First-principles data

crystal & symmetry & case & observed & theory & result \\
\hline
AuSiAs & R3m & - & - & DD-RSH-CAM & computed smallest direct gap 1.993 eV \\
KMgRhH6 & F-43m, cubic & - & - & DFT-PBEsol & computed smallest direct gap 3.061 eV \\
SiC & P-6m2 & -1% uniaxial strain along [0001] & unstrained SiC (cubic, F-43m): smallest direct gap 6.0 eV (300 K) & MS1 & computed smallest direct gap 2.209 eV \\
La2Pd2O5 & P42/m, tetragonal & shear strain of +3% between the [001] and [110] directions & - & hybrid DFT (HSE06) & computed smallest direct gap 2.966 eV \\
YSc2In2N5 & Cm & +1.5% biaxial strain in the (001) plane & - & hybrid DFT (HSE06) & computed smallest direct gap 2.415 eV \\
Ag4OSe & P4mm, tetragonal & - & - & HSEsol & computed smallest direct gap 2.386 eV \\
Pb3MgSe2Te2 & R3m, rhombohedral & - & - & B3LYP & computed smallest direct gap 1.505 eV \\
CaCd2Zn2Te5 & R3m & - & - & evGW0@r2SCAN & computed smallest direct gap 1.874 eV \\
In4PAsSb2 & Pmm2, orthorhombic & under 3 GPa pressure & - & r2SCANh & computed smallest direct gap 0.756 eV \\
HgCd3Se2Te2 & Amm2, orthorhombic & - & - & hybrid DFT (HSE06) & computed smallest direct gap 0.864 eV \\
MgSnAs2 & Pna21, orthorhombic & - & - & hybrid DFT (HSE06) & computed smallest direct gap 1.331 eV \\
AgCuHgGeSe4 & I-4, tetragonal & - & - & HISS & computed smallest direct gap 0.939 eV; directional harmonic mean hole mass ⟨1/mh*⟩⁻¹ 0.233 m_0 \\